First-principles data

Crystal	Symmetry	Method	Result	experiment
RhTaO₄	P2/c	r²SCAN	ρ 8.58 g/cm3; energy relative to competing phases 10 meV atom⁻¹; cohesive energy 6.28 eV/atom	-
Zn₈Ga₄TaSb₃N₁₆	P1	r²SCAN	ρ 6.57 g/cm3; energy relative to competing phases 26 meV atom⁻¹; cohesive energy 3.87 eV/atom	-
CaNiGe2O6	C2/c	r²SCAN+U	ρ 4.79 g/cm3; energy relative to competing phases 6 meV atom⁻¹	-
YSb₃Si₄As₁₆Te₁₂	P1	r²SCAN	ρ 4.64 g/cm3; energy relative to competing phases 6 meV atom⁻¹; cohesive energy 3.06 eV/atom	-
SrZn7Sc16O32	P-43m	r²SCANh	ρ 4.36 g/cm3; energy relative to competing phases 42 meV atom⁻¹	-
W₂NiPt₃	Pmmm	r²SCAN	ρ 19.34 g/cm3; energy relative to competing phases 18 meV atom⁻¹; cohesive energy 6.54 eV/atom; total DOS at the Fermi energy 0.54 per eV per atom	-
Cu₃Se₂	Imma	r²SCAN	ρ 6.57 g/cm3; energy relative to competing phases -26 meV atom⁻¹; cohesive energy 3.54 eV/atom; total DOS at the Fermi energy 0.85 per eV per atom	Cu3Se2 (umangite, P-421m): density 6.604 g/cm³ (X-ray density)
BaMn4FeGeP2	P4/mmm	r²SCAN	ρ 5.73 g/cm3; energy relative to competing phases 78 meV atom⁻¹; cohesive energy 3.93 eV/atom; total DOS at the Fermi energy 0.48 per eV per atom	-
TiAl₂Ge	Pmma	r²SCAN	ρ 4.56 g/cm3; cohesive energy 4.20 eV/atom; total DOS at the Fermi energy 0.442 per eV per atom	-
NaLiMg₂Sb₂O₈	I-4	r²SCAN	ρ 4.56 g/cm3; cohesive energy 4.53 eV/atom	-
W₃Te₂Se₄	Cmcm	r²SCAN+rVV10	ρ 9.21 g/cm3; energy relative to competing phases 21 meV atom⁻¹; cohesive energy 4.98 eV/atom	-
Mg₃Ni₃Al₂	R-3m	r²SCAN	ρ 4.30 g/cm3; energy relative to competing phases 111 meV atom⁻¹; cohesive energy 3.58 eV/atom; total DOS at the Fermi energy 0.57 per eV per atom	-
CeTh3O8	Pm-3m	r²SCAN	ρ 9.30 g/cm3; energy relative to competing phases 6 meV atom⁻¹; cohesive energy 7.78 eV/atom	-
NiAuZn	P4/nmm	r²SCAN+rVV10	ρ 13.16 g/cm3; cohesive energy 3.60 eV/atom; total DOS at the Fermi energy 0.529 per eV per atom	-
K2Au3Te3	R32	r²SCAN	ρ 6.14 g/cm3; energy relative to competing phases 62 meV atom⁻¹; cohesive energy 2.89 eV/atom; total DOS at the Fermi energy 0.18 per eV per atom	-
NaScTe₂	R-3m	r²SCAN	ρ 4.64 g/cm3; energy relative to competing phases -91 meV atom⁻¹; cohesive energy 3.82 eV/atom	-